SrCu2Sn2 (space group I4/mmm)
functional: DFT (r2SCAN)
D_calc: 6.68 g/cc
ΔE vs. competing phases: 25 meV/atom
E_coh: 3.57 eV per atom
DOS at the Fermi level: 0.31 per eV per atom

chalcopyrite MgSiN2 (space group I-42d)
functional: DFT (r2SCAN)
D_calc: 3.16 g/cc
ΔE vs. competing phases: 33 meV/atom
E_coh: 5.33 eV per atom
lab value: MgSiN2 (Pna21): density = 3140 kg/m³, or 3.14 g/cm³ (ceramic, 300 K)

In2BeS4 (space group I-42m, No. 121)
functional: DFT (r2SCAN)
D_calc: 3.81 g/cc
ΔE vs. competing phases: 19 meV/atom
E_coh: 3.79 eV per atom

Ba2PBr (space group R-3m, No. 166)
functional: r2SCAN+rVV10
D_calc: 4.35 g/cc
ΔE vs. competing phases: -63 meV/atom
E_coh: 4.22 eV per atom
lab value: density = 4.33 g/cm³ (anti-α-NaFeO2 type)

wurtzite-derived Mg2PN3
functional: DFT (r2SCAN)
D_calc: 3.12 g/cc
ΔE vs. competing phases: -244 meV/atom
E_coh: 4.65 eV per atom

Ca2PI (space group R-3m, No. 166)
functional: r2SCAN+rVV10
D_calc: 3.38 g/cc
ΔE vs. competing phases: -67 meV/atom
E_coh: 4.00 eV per atom

Rh5LaSi2 (space group Immm, No. 71)
functional: DFT (r2SCAN)
D_calc: 9.17 g/cc
ΔE vs. competing phases: 18 meV/atom
E_coh: 5.90 eV per atom
DOS at the Fermi level: 0.49 per eV per atom